DFT results

GGA-PBE gives Hf3Zr2N5 (space group C2/m) (+4.5% biaxial strain in the (001) plane) a density of electronic states g(E) within roughly 0.2 eV on either side of the Fermi level of 0.334 states/eV per atom, a strain energy of 69.60 meV/atom and a ⟨σ∥⟩ (tension positive) of 19.66 GPa.

RPBE predicts that TaMoS4 (space group P-6m2) (+3.6% biaxial strain in the (0001) plane) has a density of electronic states g(E) within roughly 0.2 eV on either side of the Fermi level of 0.415 states/eV per atom.

r²SCAN predicts that Ag3Au3Sn2 (space group #166) has a density of electronic states g(E) within roughly 0.2 eV on either side of the Fermi level of 0.241 states/eV per atom.

GGA-PBEsol gives Bi2IO4Pr (space group #123) a density of electronic states g(E) within roughly 0.2 eV on either side of the Fermi level of 1.048 states/eV per atom, a spin polarization near EF of 97.01 % and a maximum atom-resolved spin moment of 1.795 Bohr magnetons.

LAK gives AgAlCuNi (space group #99) a density of electronic states g(E) within roughly 0.2 eV on either side of the Fermi level of 0.371 states/eV per atom.

TPSS gives PdPtTe2 (space group #164) a density of electronic states g(E) within roughly 0.2 eV on either side of the Fermi level of 0.500 states/eV per atom.

r²SCAN gives CHfMo (space group #157) a density of electronic states g(E) within roughly 0.2 eV on either side of the Fermi level of 0.522 states/eV per atom.

vdW-DF2 predicts that HfSi4TiZr2 (space group #6) (+3% isotropic strain within the (001) plane) has a density of electronic states g(E) within roughly 0.2 eV on either side of the Fermi level of 0.306 states/eV per atom, a strain energy of 21.40 meV/atom and a ⟨σ∥⟩ (tension positive) of 6.124 GPa.

When CoPd3 (phase not stated) is measured, the ordered moment is 1.92 μB (for Co, neutron diffraction). GGA-PBEsol predicts that CoPd3 (space group #123) has a density of electronic states g(E) within roughly 0.2 eV on either side of the Fermi level of 1.581 states/eV per atom, an average Fermi velocity of 1.975 10⁵ m/s, a spin polarization near EF of -58.57 % and a maximum atom-resolved spin moment of 2.062 Bohr magnetons.

r²SCAN predicts that IrPt (space group R-3m) (-1.5% biaxial strain in the (10-10) plane) has a density of electronic states g(E) within roughly 0.2 eV on either side of the Fermi level of 1.186 states/eV per atom, an average Fermi velocity of 5.274 10⁵ m/s, a strain energy of 10.76 meV/atom and a ⟨σ∥⟩ (tension positive) of -8.034 GPa.

r²SCAN gives NiW (space group #123) a density of electronic states g(E) within roughly 0.2 eV on either side of the Fermi level of 0.852 states/eV per atom and an average Fermi velocity of 4.377 10⁵ m/s.

rev-vdW-DF2 predicts that a sheet of Pt3Se4Te2 has a density of electronic states g(E) within roughly 0.2 eV on either side of the Fermi level of 0.271 states/eV per atom.

GGA-PBE gives iron monosilicide (space group #194) a density of electronic states g(E) within roughly 0.2 eV on either side of the Fermi level of 1.023 states/eV per atom, an average Fermi velocity of 2.780 10⁵ m/s, a spin polarization near EF of -52.90 %, a maximum atom-resolved spin moment of 1.592 Bohr magnetons and a ΔE relative to P213 of 737.1 meV/atom.

GGA-PBEsol predicts that Cl6NbTi (space group #225) (at the lattice parameters of ZrNbCl6) has a density of electronic states g(E) within roughly 0.2 eV on either side of the Fermi level of 0.707 states/eV per atom.

GGA-PBE predicts that Hf2Nb2TiC5 (space group I4mm) (at 2 GPa) has a density of electronic states g(E) within roughly 0.2 eV on either side of the Fermi level of 0.272 states/eV per atom.

GGA-PBEsol predicts that PbSe2Zn (space group #166) (-3.6% isotropic strain within the (0001) plane) (remark: doubtful) has a density of electronic states g(E) within roughly 0.2 eV on either side of the Fermi level of 0.083 states/eV per atom.